DFT results

Ni on Hf's site in monoclinic HfO2 [P21/c] was studied in DFT (r2SCAN), where its μ_Ni in the PAW sphere at defect charge state q = -1 equals 0.95 μ_B, its μ_Ni in the PAW sphere at defect charge state q = -2 equals 1.67 μ_B and its μ_Ni in the PAW sphere at defect charge state q = -3 equals 0.95 μ_B. Ni(Mg) in cubic MgO [Fm-3m, cubic] was studied in DFT (r2SCAN), where its μ_Ni in the PAW sphere at defect charge state q = -1 equals 0.93 μ_B.